Simulation summary

compound; symmetry; system; theory; remark; result
NiCd; P6̄m2; -; MACE-MPA-0 (machine-learned potential); -; E_f 0.20 eV/atom
Pd₂NiCd; Pmm2; without spin polarization; TPSS; doubtful; average DOS within approximately ±0.4 eV of the Fermi level 0.917 states/eV per atom